CdZn7S4Se4 [P3m1] by PET-OMat-S (machine-learned potential) -> incompressibility 59 GPa
SrMgC2O6 [R-3] by GGA-PBEsol -> incompressibility 86 GPa
HfRu2Sb [P4/mmm] by GGA-PBEsol -> incompressibility 213 GPa
GaAl3AsP2Sb [Amm2] by HISS -> incompressibility 80 GPa